First-principles data

CNH on the silicon-terminated IrSi(011) surface, Miller index referred to axes b < a < c | RPBE//rev-vdW-DF2 (remark: the same calculation in rev-vdW-DF2 missed its lab check) | formation energy (against CH4(g), NH3(g) and H2(g)) 2.26 eV
SiC_ads on iridium (211) | RPBE//rev-vdW-DF2 (remark: the same calculation in rev-vdW-DF2 missed its lab check) | formation energy (against CH4(g), SiH4(g) and H2(g)) 0.40 eV
CH2CH(CH)O_ads on molybdenum (321) | RPBE//rev-vdW-DF2 (remark: the same calculation in rev-vdW-DF2 missed its lab check) | formation energy (against CH4(g), H2O(g) and H2(g)) 3.21 eV
CHNH adsorbed on Si-terminated tetragonal WSi2(112) | optB88-vdW//rev-vdW-DF2 (remark: the same calculation in rev-vdW-DF2 missed its lab check) | formation energy (against CH4(g), NH3(g) and H2(g)) 1.34 eV
interstitial N2 molecule in 10:1:1 amorphous In-Ga-Zn oxide (ratio In:Ga:Zn), at a site next to a void, relaxing in charge state 0 to molecular N2 with one N not bonded to any metal and the other bonded to Zn at 2.32 Å, Fermi level at the CBM, relative to N2 gas | HISS (remark: a learned potential made the glass; not checked against measurements; without dispersion; one site in one model) | formation energy (charge 0) 1.90 eV
COH/Al3Ti(110) (Al-terminated) | r2SCAN+rVV10//rev-vdW-DF2 (remark: the same calculation in rev-vdW-DF2 missed its lab check) | formation energy (against CH4(g), H2O(g) and H2(g)) 2.41 eV
SiBrCH3/Mo3Si(110) (Si-terminated) | r2SCAN+rVV10//rev-vdW-DF2 (remark: the same calculation in rev-vdW-DF2 missed its lab check; some starts fell apart, so it may be short-lived) | formation energy (against CH4(g), SiH4(g), HBr(g) and H2(g)) -1.69 eV
N on O's site in amorphous InGaZnO4 of low density (5.24 g/cm³), at an O site originally bonded to Ga at 1.82 Å, In at 2.15 Å, In at 2.19 Å, Fermi level at the conduction band minimum, against ½N2 and ½O2 | HISS (remark: a learned potential made the glass; not checked against measurements, and a related check on crystals missed; a single hole may be bound too weakly; one site in one model) | formation energy (charge 0) 4.90 eV
WHCl4_ads on tungsten (110) | optB88-vdW//rev-vdW-DF2 (remark: the same calculation in rev-vdW-DF2 missed its lab check; some starts fell apart, so it may be short-lived) | formation energy (against W(s), HCl(g) and H2(g)) -5.88 eV
atomic Ru adsorbed on Ru(0001) precovered with 9.8 CO per nm², periodic surface cell of 1.02 square nanometres | r2SCAN+rVV10//rev-vdW-DF2 (remark: the same calculation in rev-vdW-DF2 missed its lab check on clean surfaces) | formation energy (against Ru(s)) 1.28 eV | change in adsorption energy from the clean surface (positive if weaker) -0.09 eV
CHC adsorbed on Al/Sc-terminated Al3Sc(111) | RPBE//rev-vdW-DF2 (remark: the same calculation in rev-vdW-DF2 missed its lab check) | formation energy (against CH4(g) and H2(g)) 3.71 eV
Mo(CO)2 on Mo/N-terminated β-Mo2N(001) | r2SCAN+rVV10//rev-vdW-DF2 (remark: the same calculation in rev-vdW-DF2 missed its lab check; the surface itself rearranges) | formation energy (against Mo(s), CH4(g), H2O(g) and H2(g)) 2.87 eV
CH3C(CH)N_ads on nickel (111) | rev-vdW-DF2 (remark: this method missed its lab check) | formation energy (against CH4(g), NH3(g) and H2(g)) 2.92 eV
SiClI2 adsorbed on Si-terminated tetragonal MoSi2(112) | optB88-vdW//rev-vdW-DF2 (remark: the same calculation in rev-vdW-DF2 missed its lab check) | formation energy (against HCl(g), SiH4(g), HI(g) and H2(g)) -3.60 eV
self-localized holes in the peroxide configuration (q = +2) in an amorphous In-Zn-O network with 2 In to every 1 Zn, on atoms within a few Å of an O site at the top of the valence band, originally bonded to Zn at 1.89 Å, In at 2.05 Å, Zn at 2.10 Å, In at 2.19 Å, Fermi level at the conduction band minimum, against the perfect film | HSE (remark: a learned potential made the glass; not checked against measurements, and a related check on crystals missed; one site in one model; includes a lasting rearrangement of the glass) | formation energy (charge +2) 2.42 eV
cyclo[C(CHC)CHCHCHCH] adsorbed on Rh(111) | optB88-vdW//rev-vdW-DF2 (remark: the same calculation in rev-vdW-DF2 missed its lab check) | formation energy (against CH4(g) and H2(g)) 6.22 eV
CH3NCH on N-terminated ε-TaN(10-11) | rev-vdW-DF2 (remark: this method missed its lab check) | formation energy (against CH4(g), NH3(g) and H2(g)) 0.09 eV
interstitial N2 molecule in 4:2:3 amorphous In-Ga-Zn oxide (ratio In:Ga:Zn), at a site beside a void where it rests at charge 0 as an N2 molecule, with N bonded to Zn at 2.42 Å, and N bonded to Zn at 2.27 Å, Fermi level at the conduction band minimum, against N2 gas | DD-PBE0 (remark: a learned potential made the glass; not checked against measurements; without dispersion; one site in one model) | formation energy (charge 0) 1.66 eV
N on O's site in amorphous In-Zn oxide (In:Zn = 5:1), at an O site originally bonded to In at 2.08 Å, In at 2.13 Å, In at 2.17 Å, In at 2.27 Å, Fermi level at the conduction band minimum, against ½N2 and ½O2 | DD-PBE0 (remark: a learned potential made the glass; not checked against measurements, and a related check on crystals missed; one site in one model) | formation energy (charge +1) 5.71 eV | formation energy (charge -1) 4.05 eV
F_O defect in a-In-Ga-O (In/Ga = 3/1), fourfold O site in the pristine host with Ga at 2.01 Å and In at 2.07, 2.08 and 2.28 Å, E_F = E_C, ½F2 and ½O2 as references | HSE (remark: a learned potential made the glass; not checked against measurements; one site in one model) | formation energy (charge +1) -0.96 eV
Cl_O defect in a-Ga-Zn-O (Ga/Zn = 1/5), O site originally coordinated by two Ga (1.80, 1.82 Å) and one Zn (1.96 Å), Fermi level at the CBM, referenced to ½Cl2 and ½O2 | HSE06 (relaxed in HSE06) (remark: a learned potential made the glass; not checked against measurements; one site in one model; the ion has left its site, so it's more like an interstitial near a neutral vacancy; includes a lasting rearrangement of the glass) | formation energy (charge -1) 2.69 eV
adsorbed Al(CH3CH(CH2)CH3)3Cl on the Al-terminated (110) surface of γ-TiAl | rev-vdW-DF2 (remark: this method missed its lab check) | formation energy (against Al(s), CH4(g), HCl(g) and H2(g)) 5.15 eV
Ti(NH)I2 adsorbed on N/Ti-terminated TiN(100) | RPBE//rev-vdW-DF2 (remark: the same calculation in rev-vdW-DF2 missed its lab check) | formation energy (against Ti(s), HI(g), NH3(g) and H2(g)) -3.77 eV
Co(CO)3 adsorbed on Si-terminated CoSi2(111) precovered with 16.1 Si per nm², 1.12 nm² cell | r2SCAN+rVV10//rev-vdW-DF2 (remark: the same calculation in rev-vdW-DF2 missed its lab check on clean surfaces) | formation energy (against Co(s), CH4(g), H2O(g) and H2(g)) 5.90 eV
CuOCp adsorbed on Cu(111) | RPBE//rev-vdW-DF2 (remark: the same calculation in rev-vdW-DF2 missed its lab check) | formation energy (against Cu(s), CH4(g), H2O(g) and H2(g)) 8.42 eV
SiFI2 on the mixed nickel/silicon-terminated NiSi (111) surface | optB88-vdW//rev-vdW-DF2 (remark: the same calculation in rev-vdW-DF2 missed its lab check) | formation energy (against HF(g), SiH4(g), HI(g) and H2(g)) -4.10 eV
interstitial molecular O2 in amorphous Ga2O3, adjacent to a void, where the charge 0 state is a triplet O2 molecule with no metal bound to either O, Fermi energy at the conduction band edge, relative to gaseous O2 | HISS (remark: a learned potential made the glass; not checked against measurements, and a related check on crystals missed; without dispersion; one site in one model) | formation energy (charge 0) 0.54 eV | formation energy (charge -1) -1.02 eV | formation energy (charge -2) -2.25 eV
atomic P adsorbate on the Si termination of PtSi(011) (b < a < c) | optB88-vdW//rev-vdW-DF2 (remark: the same calculation in rev-vdW-DF2 missed its lab check) | formation energy (against PH3(g) and H2(g)) -0.19 eV
N_O defect in a-In-Ga-Zn-O with a cation ratio of In:Ga:Zn = 2:3:1, O site coordinated by one Ga (1.86 Å), one Zn (2.05 Å) and two In (2.10, 2.30 Å) in the pristine host, Fermi level at CBM, relative to ½N2 and ½O2 | HSE (remark: a learned potential made the glass; not checked against measurements, and a related check on crystals missed; a single hole may be bound too weakly; one site in one model) | formation energy (charge 0) 5.02 eV
star-C4 adsorbed on Si-terminated TaSi2(10-12), star-C4: three bare carbon atoms around a fourth | optB88-vdW//rev-vdW-DF2 (remark: the same calculation in rev-vdW-DF2 missed its lab check) | formation energy (against CH4(g) and H2(g)) 5.89 eV
near-interfacial V_O in an amorphous Al2O3/InGa3Zn2O8 bilayer, both layers amorphous, 0.4 Å into the amorphous Al2O3 from interface 2, at a site bonded to 2 Al + 1 Ga + 1 In, Fermi level at the VBM of amorphous InGa3Zn2O8, against O2 molecules | HISS (remark: one site in one model; includes a wider rearrangement of the stack; not converged with the cell's size; a lower structure may be missing; not checked against measurements) | formation energy (charge +2) -3.11 eV
near-interfacial V_O in an amorphous Al2O3/SiO2 bilayer, both layers amorphous, z = 1.7 Å into a-SiO2 (z = 0 at interface 1), bonding neighbors: 2 Si, E_F = 0 at the a-Al2O3 VBM, O2 molecules as chemical potential reference | HISS (remark: one site in one model; not checked against measurements) | formation energy (charge +1) 2.20 eV | formation energy (charge 0) 5.27 eV